Calculated properties

DFT-PBEsol run on CdMg5S6 in P3m1 finished: shear modulus (Hill average) = 18.02 GPa, Young's modulus (Hill average) = 49.05 GPa, elastic constant C11 = 89.44 GPa, elastic constant C12 = 46.69 GPa, elastic constant C13 = 40.54 GPa
PET-MAD-S 1.6 (machine-learned potential) run on orthorhombic Ru2LaSi in No. 63 finished: shear modulus (Hill average) = 48.58 GPa, Young's modulus (Hill average) = 129.4 GPa, Poisson's ratio (Hill average) = 0.333, longitudinal speed of sound in a polycrystal = 4.905 km/s, transverse speed of sound in a polycrystal = 2.457 km/s, elastic Debye temperature = 307.2 K